SrLaIr₂Ge₄ (strontium lanthanum iridium germanide) (space group Amm2) by r²SCAN => maximum ρλ over the transport axes 42.6 ×10⁻¹⁶ Ω m²
NaYSiS₄ (space group P2₁) by r2SCAN with spin–orbit coupling => SOC-induced valence-band spin splitting 2 meV, conduction band spin-splitting energy 0.00 meV
YMgPt₄ intermetallic (space group F-43m) by r²SCAN => dNN(Pt–Pt) 2.65 Å, first-neighbor distance r(Mg–Pt) 3.13 Å, first-neighbor distance r(Y–Pt) 3.13 Å
Sc₃MgO (scandium magnesium oxide) (space group Cm) by r²SCAN => plasma energy ħω_p 1.35 eV, square root of the mean-square Fermi velocity 1.64 ×10⁵ m/s, λ × ρ0 48.7 ×10⁻¹⁶ Ω m², minimum plasma frequency 1.29 eV, largest principal plasma frequency 1.45 eV, ρλ along the most favorable axis 42.9 ×10⁻¹⁶ Ω m²
Ca₂Ir₂InGe₃ (calcium iridium indium germanide) (space group Cm) by r²SCAN => number of electrons in occupied 4s states per Ge atom 1.5, DOS-weighted average of E − EF over occupied Ge 4s states -8.85 eV, number of electrons in occupied 4p states per Ge atom 3.0, DOS-weighted average of E − EF over occupied Ge 4p states -3.42 eV
K₂Sc₂Sb₂S (space group I4/mmm) by r2SCAN+rVV10 => small-sphere absorption in water over the 400–700 nm range 13 μm²/μm³, small-sphere absorption in water over the 700–1350 nm range 4.0 μm²/μm³
PdPt₂Cu₆ intermetallic (space group R-3m) by r²SCAN => unscreened plasma energy of the conduction electrons 5.52 eV, smallest eigenvalue of the unscreened plasma frequency tensor 4.76 eV, lowest-energy plasmon 13.36 eV, −ε′/ε″ (633 nm) 0.35, opaque-surface solar absorptance α_sol 34 %, daylight transmittance of a 10 nm film 21 %
MgScHfS₄ (magnesium scandium hafnium sulfide) (space group Imma) by r²SCAN => formation energy -1.86 eV atom⁻¹